Computed values

vdW-DF2 predicts that FeLiBr2I2 [No. 5] (biaxial ε∥ = +1.5%, (001) plane) has a magnetic moment of 0.00 μB/atom. r2SCAN meta-GGA predicts that AgCuNi12Zn2 [No. 65] (biaxial ε∥ = -2.25%, (001) plane) has a magnetic moment of 0.39 μB/atom. HSE06 hybrid DFT gives GaCrCu2O4 [No. 164] (++− spin pattern) a magnetic moment of 0.12 μB/atom. OFR2 gives Cu2Au9Mn [No. 123] a magnetic moment of 0.37 μB/atom. DFT (PBEsol) predicts that hexagonal FeMnGe has a magnetic moment of 0.91 μB/atom. r2SCAN meta-GGA gives Zn2GeVAs4 [I-42m] (remark: not the ground state) a magnetic moment of 0.13 μB/atom. r2SCAN-L gives SnVO4 [No. 26] a magnetic moment of 0.17 μB/atom. HSE06 hybrid DFT gives SnNiFe2 [No. 123] (same cell size and shape as Ir2NiSn) a magnetic moment of 1.61 μB/atom. r2SCAN meta-GGA predicts that Pb3SnIn2Fe6 [No. 44] (under an applied pressure of 6 GPa) (remark: not the ground state) has a magnetic moment of 1.15 μB/atom. AM05 predicts that NiMn3Fe12 [No. 221] has a magnetic moment of 2.27 μB/atom. DFT-LDA predicts that C2H8MnN2O4Te2 [No. 14] (under an applied pressure of 8 GPa) has a magnetic moment of 0.26 μB/atom. DFT (PBEsol) predicts that Ni5PdPtCo [No. 123] has a magnetic moment of 0.71 μB/atom.